DFT results

α-cristobalite SiO2(101) with 4.9 single silanols per nm², band of the Si-O stretch of OH bonded to Si (3 modes per cell) at the reacting site after the step Si-O-H* + HfCl4 → Si-O-HfCl3* + HCl (earlier: SiCl4 binds at O-H and loses Cl as HCl, then H2O replaces the grafted group's Cl with OH, releasing HCl (three times)), 1.6 nm² cell; DFT-PBEsol (remark: the product may have lower forms); mean length of the stretching bonds 1.636 Å